Computed values

| formula | space group | case | theory | remark | result |
|---|---|---|---|---|---|
| tungsten carbide | P-6m2 | cleavage on the (0001) plane, WC-type structure, with a stepped cut in a cell of 5.82 × 5.82 Å at 60° | RPBE on rescaled r2SCAN geometries | not checked against measurements | Griffith work of fracture after relaxation (both fracture surfaces together, lowest-energy structure identified by r2SCAN) 6.55 J/m2 |
| platinum dialuminide | Fm-3m | cleavage on the (111) plane, fluorite-type structure, cut between atomic planes 1.70 Å apart, with Al outermost on both sides | r2SCAN+rVV10 on r2SCAN geometries | not checked against measurements | relaxed cleavage energy (sum over both faces, 1×1 cell) 2.93 J/m2; unrelaxed cleavage energy (total for both faces) 3.17 J/m2; maximum traction under rigid separation (estimated at the r2SCAN peak-traction opening) 19.4 GPa |